Calculated properties

r2SCAN with a full core hole gives an O atom (neighbours Ga at 2.02 Å (which has 5 O), Ga at 2.02 Å (5 O), In at 2.11 Å (5 O), In at 2.36 Å (6 O); 3.03 Å from the defect) at an O vacancy (charge 0; the missing O was bonded to 2 In and 2 Ga; nearest metals In at 1.8 Å, Ga at 1.8 Å, In at 2.1 Å, Ga at 2.3 Å and Ga at 3.7 Å) in In-Ga-O in the amorphous phase (In:Ga at. ratio 2:1) (remark: such values missed their lab check; a learned potential made the glass) an O K-edge XAS onset shift vs. the same atom in the defect-free structure of 0.01 eV and an O K-edge XAS centroid shift vs. the same atom in the defect-free structure of 0.20 eV.